First-principles data

Within r2SCAN+rVV10, a top Sn atom (originally bonded to 5 O) on clean rutile SnO2(110) surface (1.29 nm² slab cell) (remark: sensitive to the slab's thickness) is found to have an atomic charge of Sn from Bader analysis of 2.53 e and a minimum Sn-surface bond length of 1.98 angstrom.